Q: What does rev-vdW-DF2 give for O*-assisted transformation of adsorbed Ir(acac) into Ir(CH3C(O)CHC(CH2)O)* on Ir(100), with OH* as co-product (acac: acetylacetonate)?
A: The C-H distance in the transition state (breaking bond) is 1.38 Å, the H-O distance in the transition state (forming bond) is 1.20 Å, the magnitude of the transition state's imaginary frequency (rigid slab) is 1121 cm-1, the net Bader charge on the adsorbate in the transition state is -1.04 e and the zero-point correction to the forward barrier is -0.12 eV.

Task: estimate the rev-vdW-DF2 result for the reaction chd* → cyclo[CH2CHCHCHCHCH]* + H* on Mo(110) precovered with 5.3 Br per nm² (1.12 nm² cell, chd: 1,3-cyclohexadiene) (remark: the layer rearranges into a higher form than its reference, and a lower one may exist).
Answer: C-H distance in the transition state (breaking bond) 1.53 Å, magnitude of the transition state's imaginary frequency (rigid slab) 897 cm-1, net Bader charge on the adsorbate in the transition state -1.06 e and zero-point correction to the forward barrier -0.13 eV

Task: estimate the rev-vdW-DF2 result for the reaction Rh(EtCp)(cod)* → Rh(cyclo[C(CHCH3)CHCHCHCH])(cod)* + H* on Rh(211) precovered with 7.9 NH per nm² (1.78 nm² cell, cod: 1,5-cyclooctadiene).
Answer: C-H distance in the transition state (breaking bond) 1.54 Å, magnitude of the transition state's imaginary frequency (rigid slab) 855 cm-1, net Bader charge on the adsorbate in the transition state -0.07 e and zero-point correction to the forward barrier -0.16 eV

Q: What does rev-vdW-DF2 give for the reaction CH3C(C)CH* → CH2C(C)CH* + H* on Al/Cu-terminated θ-CuAl2(101)?
A: The C-H distance in the transition state (breaking bond) is 1.80 Å, the magnitude of the transition state's imaginary frequency (rigid slab) is 979 cm-1, the net Bader charge on the adsorbate in the transition state is -3.01 e and the zero-point correction to the forward barrier is -0.20 eV.

Task: estimate the rev-vdW-DF2 result for the decomposition of CH3CH2CH2* into CH3CHCH2* and H* over Si/Ti-terminated TiSi2(131) in the C54 phase (lattice constants ordered a < b < c).
Answer: C-H distance in the transition state (breaking bond) 1.65 Å, magnitude of the transition state's imaginary frequency (rigid slab) 685 cm-1, net Bader charge on the adsorbate in the transition state -0.50 e and zero-point correction to the forward barrier -0.18 eV

Q: What does rev-vdW-DF2 give for the reaction Co(Me-amd)2* → Co(CH3NC(CH3)NCH2)(Me-amd)* + H* on Co/Si-terminated CoSi(100) precovered with 2.6 N(CH3)2 per nm² (1.56 nm² cell, Me-amd: N,N'-dimethylacetamidinate)?
A: The C-H distance in the transition state (breaking bond) is 1.55 Å, the magnitude of the transition state's imaginary frequency (rigid slab) is 760 cm-1, the net Bader charge on the adsorbate in the transition state is -1.03 e and the zero-point correction to the forward barrier is -0.22 eV.

Q: What does rev-vdW-DF2 give for the reaction Ti(CH3)Cl3* → Ti(CH2)Cl3* + H* on Al-terminated γ-TiAl(110) precovered with 17.5 Al per nm² (1.37 nm² cell) (remark: DFT didn't follow the whole path)?
A: The C-H distance in the transition state (breaking bond) is 1.53 Å, the magnitude of the transition state's imaginary frequency (rigid slab) is 1166 cm-1 and the net Bader charge on the adsorbate in the transition state is -1.59 e.